Simulation summary

Formula, System, Method, Remark, Binding energy (positive if bound) relative to a free NH2 radical (charge 0 before and after) [eV], Binding energy (positive if bound) relative to a free NH2 radical (Fermi level at the VBM of Si0.75Ge0.25) [eV], Binding energy (positive if bound) relative to a free NH2 radical (Fermi level at mid-gap of Si0.75Ge0.25) [eV], Binding energy (positive if bound) relative to a free NH2 radical (Fermi level at the CBM of Si0.75Ge0.25) [eV]
Si dangling bond (backed by three Si) with added NH2 near the interface of SiO2 on Si0.75Ge0.25(001) strained to Si, "depth in Si0.75Ge0.25 = 0.8 Å, relative to interface 2", HISS, "one site in one model; the site was built around H, so may be tight; a lower structure may be missing; its depth differs with its charge; not checked against measurements", 3.51, 3.51, 3.51, 3.34